amorphous Si3N4 with 4.3 NH2 and 4.3 NH per nm², carrying the product of N-H* + Ru(EtCp)(dmpd) → N-Ru(EtCp)* + Hdmpd, reaction Ru(EtCp)* + H2 → RuH* + EtCpH, 1.16 nm² cell
functional: r2SCAN+rVV10
remark: not checked against measurements; its edge-sharing tetrahedra may be unusually reactive; one patch of a glass that a learned potential made; the precursor's own reaction is doubtful; the reference surface relaxed to a lower form; the slab has a lower form; the surface rearranged as it relaxed
reaction energy with the products still adsorbed, referenced to the separated reactants: 0.44 eV
reaction energy between isolated reactants and isolated products: 3.06 eV
ΔE_des (gaseous product): 2.62 eV

decomposition of surface-bound MoBr2 to surface-bound MoBr and bromine adatom on Mo(111)
functional: r2SCAN+rVV10//rev-vdW-DF2
remark: this method puts whole depositions too far uphill
surface reaction energy ΔE, each adsorbate in its own cell: -0.19 eV